Simulation summary

We ran ωB97M-V//r2SCAN+rVV10 on atomic N adsorbed on α-cristobalite SiO2(101) with 4.9 Si-CH3 per nm² (adsorbate density 0.61 nm^-2) (remark: not checked against measurements; at best metastable, as a reacted form is lower in r2SCAN+rVV10) and found that its adsorption energy E_ads (negative = exothermic) is -0.10 eV and its adsorption energy using one-half the total energy of free N2 as the zero is 4.91 eV.
When hexafluoroacetylacetone (enol) adsorbed on fluorinated α-Al2O3(0001), with 15.3 bridging F per nm² (coverage 0.73 per nm², intact) is calculated with ωB97M-V//r2SCAN+rVV10 (remark: not checked against measurements), the adsorption energy E_ads (negative = exothermic) is -0.56 eV.
When HfCp(NMe2)3 adsorbed on bare β-Ga2O3(010) (molecular adsorption, coverage 0.73 nm⁻²) is calculated with ωB97M-V//r2SCAN+rVV10 (remark: not checked against measurements; partly dissociated, with a bond stretched by over 18%; the surface is metastable, as it has a lower form; a bond of the surface opens), the adsorption energy E_ads (negative = exothermic) is -4.51 eV.
When W(NtBu)2(NMe2)2 adsorbed on Ru(0001), with a full layer of H in fcc hollows (coverage 0.63 per nm², intact) is calculated with vdW-DF2 (remark: not checked against measurements), the adsorption energy E_ads (negative = exothermic) is -0.84 eV.
When atomic F on Si-terminated PtSi(011) (axes b < a < c) is calculated with rev-vdW-DF2 (remark: this method missed its lab check), the E_ads (negative if bound) is -5.69 eV and the formation energy referenced to gas-phase HF and H2 is -1.80 eV.
We ran r2SCAN+rVV10//rev-vdW-DF2 on cyclic CH(SiCl3)CHCHCHCH adsorbed on Si-terminated TaSi2(10-12) (remark: the same calculation in rev-vdW-DF2 missed its lab check) and found that its E_ads (negative if bound) is -1.48 eV and its formation energy relative to HCl(g), SiH4(g), CH4(g) and H2(g) is 2.60 eV.
When dicobalt hexacarbonyl tert-butylacetylene adsorbed on a free monolayer of WSe2 (molecular adsorption, coverage 0.66 nm⁻²) is calculated with HSE06-D3//r2SCAN+rVV10 (remark: not checked against measurements), the adsorption energy E_ads (negative = exothermic) is -1.23 eV.
When Mo(CO)6 adsorbed on hydroxylated monoclinic HfO2(-111), with 2.3 terminal OH, 2.3 bridging OH and 2.3 H2O per nm² (coverage 0.76 per nm², intact) is calculated with HSE06-D3//r2SCAN+rVV10 (remark: not checked against measurements), the adsorption energy E_ads (negative = exothermic) is -0.76 eV.
We ran rev-vdW-DF2//r2SCAN+rVV10 on ZnMe2 adsorbed on bare anatase TiO2(101) (molecular adsorption, coverage 0.86 nm⁻²) (remark: not checked against measurements) and found that its adsorption energy E_ads (negative = exothermic) is -0.53 eV.
We ran RPBE//rev-vdW-DF2 on the SiH4 adsorbate on a Ni/Si-terminated NiSi(010) slab (bulk axes b < a < c) (remark: the same calculation in rev-vdW-DF2 missed its lab check; some starts fell apart, so it may be short-lived) and found that its E_ads (negative if bound) is -0.23 eV.
When HfCl4 adsorbed on Si(111)-(1×1)-Cl with monolayer Cl termination of the top Si atoms (molecular adsorption, coverage 0.87 nm⁻²) is calculated with ωB97M-V//r2SCAN+rVV10 (remark: not checked against measurements), the adsorption energy E_ads (negative = exothermic) is -0.39 eV.
We ran rev-vdW-DF2 on adsorbed SiH4 on Rh(111) with preadsorbed Cl at 6.0 atoms/nm² (supercell area of 1.01 nm²) (remark: this method missed its lab check on clean surfaces; a pose with a barely broken bond is lower; an adsorbed state may be short-lived; it may split as it lands) and found that its E_ads (negative if bound) is -1.40 eV.
When COS on β-Si3N4(0001) with surface coverages of 6.0 NH2/nm² and 6.0 NH/nm² (molecular adsorption, coverage 0.67 nm⁻²) is calculated with r2SCAN+rVV10 (remark: not checked against measurements), the adsorption energy E_ads (negative = exothermic) is -0.27 eV.
When BF3 adsorbed on Mo(110) is calculated with optB88-vdW//rev-vdW-DF2 (remark: the same calculation in rev-vdW-DF2 missed its lab check), the E_ads (negative if bound) is -0.66 eV and the energy of formation from HF(g), BH3(g) and H2(g) is -4.89 eV.
When F adatom on Ir(211) precovered with 16.4 B atoms per nm² (supercell area of 1.09 nm²) is calculated with optB88-vdW//rev-vdW-DF2 (remark: the same calculation in rev-vdW-DF2 missed its lab check on clean surfaces), the E_ads (negative if bound) is -5.53 eV and the weakening of adsorption relative to the clean surface (positive if weaker) is -1.32 eV.
We ran optB88-vdW on AsH3/C54-TiSi2(001), clean surface (molecular adsorption, coverage 0.64 nm⁻²) (remark: not checked against measurements; the thin slab distorts; the surface is metastable, as it has a lower form; at best metastable, as a reacted form is lower in r2SCAN+rVV10) and found that its adsorption energy E_ads (negative = exothermic) is -0.93 eV.
We ran HSE06-D3//r2SCAN+rVV10 on SiMe3(NMe2) adsorbed on fluorinated monoclinic ZrO2(-111), with 18.0 F per nm² (molecular adsorption, coverage 0.75 nm⁻²) (remark: not checked against measurements; the surface is metastable, as it has a lower form; a bond of the surface opens) and found that its adsorption energy E_ads (negative = exothermic) is -0.82 eV.
When GaEt3 adsorbed on hydroxylated wurtzite ZnO(10-10), with 3.0 terminal OH, 3.0 bridging OH and 3.0 H2O per nm² (coverage 0.75 per nm², intact) is calculated with ωB97M-V//r2SCAN+rVV10 (remark: not checked against measurements), the adsorption energy E_ads (negative = exothermic) is -1.25 eV.
When AsH3/Ge(100)-(2×1)-Cl (one Cl bonded to each dimer atom) (molecular adsorption, coverage 0.78 nm⁻²) is calculated with HSE06-D3//r2SCAN+rVV10 (remark: not checked against measurements), the adsorption energy E_ads (negative = exothermic) is -0.20 eV.